Calculated properties

InCl3 adsorbed on the α-cristobalite SiO2 (101) surface (4.9 single silanols nm⁻²), molecular adsorption, coverage 0.61 nm⁻² / HSE06-D3//r2SCAN+rVV10 (remark: the same calculation in r2SCAN+rVV10 missed its lab check; counts from the monomer, though the vapour can be largely dimers) / adsorption energy (negative if bound) -1.36 eV
NH2 adsorbate on Si(111) with a complete Si–Cl termination layer, molecular adsorption, coverage 0.87 nm⁻² / HSE06-D3//r2SCAN+rVV10 (remark: not checked against measurements; distant slab atoms move, so it may depend on the cell's size; at best metastable, as a reacted form is lower in r2SCAN+rVV10) / adsorption energy (negative if bound) -1.22 eV